Calculated properties

* Li4ZrTiSi2O10 (P4mm), under biaxial strain of -2.4% in the (001) plane: rigid-ion Morse (force field) (remark: doubtful: it relaxed to a cell whose proportions differ from the given one's by over 8%) cell volume per atom 10.1 Å^3/atom
* TiRu2IrO8 (P2/m): vdW-DF2 cell volume per atom 11.4 Å^3/atom